DFT-r2SCAN gives TiMnSb (titanium manganese antimonide) (space group #62) an incompressibility of 74 GPa.